First-principles data

## ScWB2 in P2/c
r2SCAN results
plasma frequency: 3.34 eV
rms Fermi velocity: 3.94 ×10⁵ m/s
resistivity times mean free path: 18.9 ×10⁻¹⁶ Ω m²
lowest plasma frequency: 3.18 eV
highest plasma frequency: 3.43 eV
resistivity times mean free path along best axis: 17.1 ×10⁻¹⁶ Ω m²

## Br8CaNa3Tl3 in R-3m
r2SCAN+rVV10 results
nearest neighbours (Ca–Br): 2.90 Å
nearest neighbours (Na–Br): 2.96 Å
nearest neighbours (Tl–Br): 3.29 Å

## Nb3Ni in Cmmm
r2SCAN results
absorption of a small sphere in water (400 to 700 nm): 13 μm²/μm³
absorption of a small sphere in water (700 to 1350 nm): 2.8 μm²/μm³

## La3Pt8Zn in R3m
r2SCAN results
unscreened plasma energy of free electrons: 3.15 eV
least unscreened plasma energy over polarisations: 3.01 eV
lowest plasmon: 11.69 eV
sunlight absorbed by an opaque piece: 44 %
daylight through a 10 nm film: 21 %
width of hyperbolic range: 0.00 eV

## tetragonal CsAuBr3 perovskite in I4/mmm
r2SCAN+rVV10 results
hole mass (in the ab plane): 0.12 m_e
hole mass (along c): 1.0 m_e

## Li3Np2PdS6 in C2/m
r2SCAN shifted to the HSE06 gap results
refractive index at 589 nm (at 40° from a): 2.32
refractive index at 589 nm (at 46° from b): 2.62
refractive index at 589 nm (at 46° from c): 2.65

## Ra2PuN3 in Cmcm
r2SCAN results
net magnetic moment: 0.00 μB/atom

## KP2S7V in C2
r2SCAN results
mean electron effective mass: 9.80 m_e

## Br4CeCl2K2 in C2/m
HSE06 results
computed band gap: 2.62 eV

## BiMnO4 in I41/a
r2SCAN+U results
quadrupole coupling size (Mn): 35.4 MHz
highest NQR line (Mn): 10.6 MHz
field gradient Vzz (O): 8.26 ×10²¹ V/m²
field gradient's asymmetry (O): 0.66
quadrupole coupling size (O): 5.11 MHz
highest NQR line (O): 1.43 MHz

## V6RuGe in Pm-3
r2SCAN results
unscreened plasma energy of free electrons: 3.10 eV
lowest plasmon: 21.98 eV
plasmonic quality −ε1/ε2 at 633 nm: 0.23
sunlight absorbed by an opaque piece: 33 %
daylight through a 10 nm film: 13 %
mean interband ε2 from 800 to 2500 nm: 68

## SrAu4Ga2Al in R-3m
r2SCAN results
nearest neighbours (Au–Ga): 2.57 Å
nearest neighbours (Au–Al): 2.62 Å
nearest neighbours (Sr–Au): 3.32 Å

## β-manganese selenide
r2SCAN results
bulk over shear modulus: 3.49
longitudinal sound speed: 4.01 km/s
transverse sound speed: 1.83 km/s
mean sound speed: 2.06 km/s
Debye temperature: 210 K
minimum lattice thermal conductivity: 0.50 W/(m K)
expt.: MnSe (cubic, Fm-3m): Debye temperature = 360 K

## La6ScSe8 in Fm-3m
r2SCAN+rVV10 results
plasma frequency: 3.13 eV
rms Fermi velocity: 4.77 ×10⁵ m/s
resistivity times mean free path: 26.4 ×10⁻¹⁶ Ω m²

## Ru2Sc3 in P4/mmm
r2SCAN results
magnetisation: 0.081 T
spin polarisation at Fermi level: 17 %

## Mg3RuAg2In3 in P-62m
r2SCAN results
interband ε2 (3 eV): 15
interband ε2 (5 eV): 3.7

## AuBaLaS3 in Pnma
r2SCAN+rVV10 shifted to the HSE06 gap results
refractive index at 589 nm (along a): 2.74
refractive index at 589 nm (along b): 2.78
refractive index at 589 nm (along c): 2.68

## SbSc4SeTe2 in P2/m
r2SCAN results
volume: 24.2 Å³/atom

## Al2Ir3Mg in Cmmm
r2SCAN results
formation energy: -0.89 eV/atom

## Fe2Pt2Rh in C2/m
r2SCAN results
site moments (Fe): 3.33 μB
site moments (Rh): 0.83 μB
site moments (Pt): 0.42 μB

## Fe2O12P3 in R-3c
r2SCAN+U results
net magnetic moment: 0.76 μB/atom

## ScMgIrPt in F-43m
r2SCAN results
interband ε2 (3 eV): 6.3
interband ε2 (5 eV): 12

## NaAg2HCl4 in Fmm2
r2SCAN results
mean Bader basin volume (Na): 8.9 Å³
mean Bader basin volume (Ag): 20.3 Å³
mean Bader basin volume (H): 2.7 Å³
mean Bader basin volume (Cl): 29.3 Å³

## O6SnSrTl2 in R3
r2SCAN shifted to the HSE06 gap results
computed onset above band gap: 0.57 eV
onset of direct absorption at 10 per μm: 2.60 eV
direct absorption at 589 nm: 1.8 per μm
efficiency of an ideal solar cell 0.5 μm thick by direct absorption: 16.7 %

## FrAgHfTe3 in P21/m
r2SCAN+rVV10 results
band centre from the valence band top (filled shells, Te 5p): -2.66 eV

## InLa2Sn in Imma
r2SCAN results
quadrupole coupling size (In): 275 MHz
highest NQR line (In): 43.9 MHz
field gradient Vzz (Sn): -14.4 ×10²¹ V/m²
field gradient's asymmetry (Sn): 0.50

## CaHfNi4Si4 in P4/mmm
r2SCAN results
states at the Fermi level: 0.51 per eV per atom

## Br2Cl3Pu in Cm
HSE06 results
computed band gap: 1.42 eV

## ScZr5 in Cm
r2SCAN results
remark: metallic, and in good metals electrons carry most of the heat
bulk over shear modulus: 1.94
longitudinal sound speed: 5.03 km/s
transverse sound speed: 2.78 km/s
mean sound speed: 3.10 km/s
Debye temperature: 322 K
minimum lattice thermal conductivity: 0.72 W/(m K)

## B4Hf3Ta in Pm
r2SCAN results
resistivity times mean free path along worst axis: 22.3 ×10⁻¹⁶ Ω m²

## Ru4Ta3Zn in P4/mmm
r2SCAN results
absorption of a small sphere in water (400 to 700 nm): 7.3 μm²/μm³
absorption of a small sphere in water (700 to 1350 nm): 2.9 μm²/μm³

## Rb2Te2Zn in Ibam
r2SCAN+rVV10 results
hole mass (along a): 1.3 m_e
hole mass (along c): 2.9 m_e
hole mass (along b): 3.6 m_e